Calculated properties

HSE06 on r²SCAN geometries predicts that an O atom (bonded to 1 In, 1 Ga and 2 Zn; 2.50 Å from the defect) at an O vacancy (charge +2; the missing O was bonded to 1 In, 2 Ga and 1 Zn; nearest metals In at 2.3 Å, Zn at 2.3 Å, Ga at 2.4 Å, Ga at 2.7 Å and Ga at 2.9 Å) in amorphous InGaZnO4 (remark: such values missed their lab check; a learned potential made the glass; includes a lasting rearrangement of the glass) has a ¹⁷O quadrupole coupling C_Q (eQV_zz/h) of -3.05 MHz. HSE06 on r²SCAN geometries predicts that an O atom (bonded to 4 Zn; 3.18 Å from the defect) at an O vacancy holding one H (charge +1; as H on metal; the missing O was bonded to 1 Ga and 2 Zn; nearest metals Ga at 1.7 Å, Zn at 1.9 Å, Zn at 2.9 Å, Ga at 3.4 Å and Zn at 3.4 Å) in amorphous mixed oxide of indium, gallium and zinc in the atomic proportions 1:1:4 (remark: such values missed their lab check; a learned potential made the glass) has a ¹⁷O quadrupole coupling C_Q (eQV_zz/h) of -2.16 MHz. HSE06 on r²SCAN geometries gives an O atom (bonded to 2 In and 2 Zn; 3.97 Å from the defect) at interstitial H (charge -1; as H on metal; nearest metals Zn at 1.8 Å, Zn at 1.9 Å, In at 2.1 Å, Zn at 2.9 Å and Zn at 3.0 Å) in amorphous indium zinc oxide with an atomic In:Zn ratio of 1:3 (remark: such values missed their lab check; a learned potential made the glass; usually not the lowest form at this charge; the sign means little, as η is near 1) a ¹⁷O quadrupole coupling C_Q (eQV_zz/h) of 3.17 MHz. LAK on r²SCAN geometries predicts that an O atom (bonded to 3 In at 2.14 to 2.18 Å) in amorphous indium gallium oxide with an atomic In:Ga ratio of 3:1 (defect-free quenched configuration #4) (remark: such values missed their lab check; a learned potential made the glass) has a ¹⁷O quadrupole coupling C_Q (eQV_zz/h) of 4.71 MHz.